First-principles data

## KTaB2O6 [Pmn2_1]
DFT (r2SCAN) results
volume: 13.5 Å³ per atom

## TlY2Pa3O12 [P-3m1]
DFT (r2SCAN) results
volume: 13.1 Å³ per atom